- CuSe₂Cl in P2₁/c, monoclinic, two-dimensional structure, 2-layer slab: r2SCAN+D3(BJ) IP 5.70 eV
- Al₂InNP₂ in Imm2, orthorhombic, neutral aluminum vacancy (V_Al), 30-atom supercell: HSE06 hybrid DFT calculated widest band gap in the vicinity of the Fermi level 0.553 eV, calculated occupied-unoccupied gap 0.553 eV, total magnetic moment per cell 1 Bohr magnetons, maximum local spin moment 0.395 Bohr magnetons
- Pt₅Co(010) in Cmmm, orthorhombic, 17.4 Å thin film: N12 workfunction 5.21 eV
- Ni₇PdGe₂Si₆ in Pm, monoclinic: r2SCAN+rVV10 density of electronic states g(E) within roughly 0.4 eV on either side of the Fermi level 0.281 states/eV per atom
- Ca₂SrTe₃(010) in Immm, orthorhombic, 9.6 Å thin film: HSE03 calculated Eg 2.44 eV
- Cu₂CeLiP₂, (11-20)-oriented film, t ≈ 8 Å, outermost Ce atoms replaced with Lu: BEEF-vdW density of electronic states g(E) within roughly 0.2 eV on either side of the Fermi level 0.369 states/eV per atom, spin polarization near EF 81.10 %, maximum local spin moment 0.847 Bohr magnetons
- ordered Hf₀.₂₅Zr₀.₇₅Se₁.₅Te₀.₅ in P3m1, trigonal, chlorine substituting for selenium (Cl_Se) (site 2 of 6), 1 out of 24: r2SCAN+D3(BJ) density of electronic states g(E) within roughly 0.4 eV on either side of the Fermi level 0.236 states/eV per atom
- Sc6IrCo5 in Cmmm: SevenNet-0 (machine-learned potential) bulk modulus K 149 GPa
- Al₂Mo(001) in Cmcm, orthorhombic, 9.2 Å thin film: DFT (PBEsol) workfunction 4.41 eV
- PdMnYSi₂ in I-4m2, tetragonal: r2SCAN meta-GGA calculated Eg 0.00 eV
- HfZr2MoC4 in C2/m: PET-OMat-S (machine-learned potential) bulk modulus K 246 GPa
- Cu₃TiHf in P4/nmm, tetragonal: mBEEF (remark: doubtful: it includes the strain energy of another functional's geometry) heat of formation -0.16 eV atom⁻¹
- LaOH in R-3m, rhombohedral, neutral hydrogen vacancy (V_H), 24-atom supercell: MVS calculated widest band gap in the vicinity of the Fermi level 2.462 eV, calculated occupied-unoccupied gap 0.840 eV
- Au₅Ni, (100)-oriented film, ~13 Å thick ({100} of the parent tetragonal lattice), outermost Au replaced by Ag: HSEsol+SOC density of electronic states g(E) within roughly 0.2 eV on either side of the Fermi level 0.357 states/eV per atom
- Ca2Au3Zn6 in P31m, neutral Ca vacancy, 33-atom cell: r2SCAN meta-GGA density of electronic states g(E) within roughly 0.4 eV on either side of the Fermi level 0.396 states/eV per atom
- MoTiNb₂C₄ in I-4m2, tetragonal: DFT (PBEsol) C33 698.9 GPa, C44 172.9 GPa, Poisson's ratio (Hill) 0.229, aggregate compressional wave velocity VP 8.967 km/s, polycrystalline transverse sound velocity 5.314 km/s, Debye temperature from elastic constants 800.1 K